{"formula": "α-silicon nitride", "case": "Au_{Si} defect, 6c site, 4-fold coordinated by nitrogen, average site–N distance 1.74 Å", "xc": "r2SCAN with HSE06 band edges", "remark": "spin-orbit coupling matters here, and is left out; less sure for a partly filled d or f shell; an unsure finite-size correction; the host's gap may be too narrow", "transition level above valence band (-2/-3) [eV]": 3.69, "transition level below conduction band (-2/-3) [eV]": 2.44}
{"formula": "In interstitial in amorphous SiBCN with an H content of 8%", "case": "average of the lowest-energy sites of the cells", "xc": "HSE06 on r2SCAN geometries", "remark": "not checked against measurements; the glass is a bond-switching model; the guest binds to a flaw of the glass in some cells; a charge between them is left out, as it didn't stay on the guest", "transition level above valence band (+3/+1) [eV]": 0.79}
{"formula": "zircon-type hafnium silicate", "case": "v_{Hf} defect, spin magnetic moments of 1 and 0 μB in charge states -3 and -4, respectively", "xc": "r2SCAN", "remark": "one charge is never the lowest (negative U); less sure for a partly filled level; this method missed its lab check", "transition level above valence band (-3/-4) [eV]": 1.31, "transition level below conduction band (-3/-4) [eV]": 4.69}
{"formula": "monoclinic arsenic triselenide", "case": "Si_{As} defect, 4e site, 3-fold Se coordination, ⟨d⟩ = 2.42 Å", "xc": "DD-RSH-CAM", "remark": "this method missed its lab check", "transition level above valence band (+1/-1) [eV]": 1.32, "transition level below conduction band (+1/-1) [eV]": 0.87}
{"formula": "quartz-type germanium dioxide", "case": "F_{i} defect", "xc": "r2SCAN with HSE06 band edges", "remark": "a lower state may be missing; the guest may have taken a host atom's site; the host's gap may be too narrow; the carriers probably lie mostly on the host's atoms", "transition level above valence band (+2/+1) [eV]": 1.32, "transition level below conduction band (+2/+1) [eV]": 4.17}
{"formula": "4H-silicon carbide", "sg": "P63mc, hexagonal", "case": "S_{Si} defect, k configuration on the Si sublattice, M(q = -1) = 1 μ_B, M(q = -2) = 0 μ_B", "xc": "r2SCAN", "remark": "one charge would lose its carrier to a band; this method missed its lab check", "transition level above valence band (-1/-2) [eV]": 2.66, "transition level below conduction band (-1/-2) [eV]": -0.05}
{"formula": "an extra Sb atom in amorphous Si2N2O", "case": "mean over cells' lowest sites", "xc": "r2SCAN", "remark": "not checked against measurements; a learned potential made the glass; the guest binds to a flaw of the glass in some cells; inside a band", "transition level above valence band (+3/+2) [eV]": -0.05}
{"formula": "zinc-blende GeSi", "sg": "F-43m", "case": "Cu on Ge's site", "xc": "HSE06 + a hydrogenic model with r2SCAN's band mass", "remark": "less sure for a partly filled d or f shell; this method missed its lab check", "transition level above valence band (0/-1) [eV]": 0.03, "transition level below conduction band (0/-1) [eV]": 1.06}
{"formula": "Zn on B's site beside a vacancy of N in free-standing monolayer h-BN", "xc": "dielectric-dependent range-separated hybrid r2SCAN", "remark": "such values missed their lab check", "transition level above valence band (+1/0) [eV]": 0.50, "transition level relative to the vacuum level (+1/0) [eV]": -7.35, "transition level above valence band (0/-1) [eV]": 6.02, "transition level relative to the vacuum level (0/-1) [eV]": -1.83}
{"formula": "added In atom in organosilicate glass (SiCOH), methyl-to-silicon ratio 2:3", "case": "average of the lowest-energy sites of the cells", "xc": "r2SCAN+rVV10 on r2SCAN geometries", "remark": "not checked against measurements; the glass is a bond-switching model", "transition level above valence band (+1/0) [eV]": 4.51}
{"formula": "silicon", "case": "Sn_{Si}–H_{i} center, total magnetic moment 0 μB for q = +1 and 1 μB for q = 0, metastable configuration at q = 0", "xc": "DD-r2SCAN", "remark": "one charge is never the lowest (negative U)", "transition level above valence band (+1/0) [eV]": 1.01, "transition level below conduction band (+1/0) [eV]": 0.14}
{"formula": "ceria (CeO2)", "sg": "Fm-3m, cubic", "case": "P_{O} defect", "xc": "r2SCAN with HSE06 band edges", "remark": "r2SCAN misplaces the host's 4f levels; the host's gap may be too narrow; this method missed its lab check", "transition level above valence band (+3/-1) [eV]": 2.85, "transition level below conduction band (+3/-1) [eV]": 0.78}